Within HSE06 on r2SCAN+rVV10 geometries, a pair of parallel-oriented WSi$_{2}$N$_{4}$ septuple layers stacked AbBcBbA BcCaCcB from bottom to top (-4% in-plane biaxial strain, sites labeled bottom to top, uppercase for anions and lowercase for cations) (remark: not checked against measurements) is found to have a mean electrostatic potential at the upper layer's atoms minus the lower's of 78.6 mV.